Calculated properties

With DFT-r2SCAN, we obtain for one additional O atom incorporated in an amorphous Ta2N matrix (mean over cells, at the highest saddle of the easiest endless path) (remark: a learned potential made the glass) a distance from O to the nearest host atom of 1.95 Å and a coordination number of O of 3.